DFT results

crystal & space group & theory & formation energy [eV per atom] & observed \\
\hline
TiNbSi4 & F222 & PET-OMat-S (machine-learned potential) & -0.55 & - \\
Al3B3N5P & Amm2 & DFT-PBE & -0.32 & - \\
Ca5Ge3H & I4/mcm & DFT-PBE & -0.63 & - \\
wurtzite ZnTe & P63mc & PET-MAD-S 1.6 (machine-learned potential) & -0.59 & ZnTe (zincblende, F-43m): formation enthalpy -119.2 kJ/mol (298 K) \\
MgSiN2 & R3m & BLYP & -0.99 & - \\
TiHfCN & P4/mmm & MACE-MPA-0 (machine-learned potential) & -1.38 & - \\
CuAuClI & Pmm2 & PBE+D3(BJ) & -0.11 & - \\
Ta2C & Pbcn & WC & -0.66 & Ta2C (P-3m1): formation enthalpy -203 kJ/mol (298 K) \\